DFT results

| Formula | Theory | Remark | Result |
|---|---|---|---|
| gas-phase reaction BCl2(OiPr) → BHCl2 + Me2CO | CCSD(T)//PBE0-D3(BJ) | not checked against measurements | heat of reaction at 298 K (ΔH, negative if exothermic) 189.4 kJ/mol |
| the reaction CCNH2* → CCNH* + H* on Ni/Si-terminated NiSi(111) | harmonic transition-state theory on r2SCAN+rVV10//rev-vdW-DF2 | the same calculation in rev-vdW-DF2 missed its lab check on barriers | decadic logarithm of the forward rate coefficient in s⁻¹ at 200 °C 3.2; decadic logarithm of the forward rate coefficient in s⁻¹ at 300 °C 4.9; decadic logarithm of the forward rate coefficient in s⁻¹ at 400 °C 6.1; log10 of the reverse rate constant in s⁻¹ at 300 °C, per site at unit coverages -1.4 |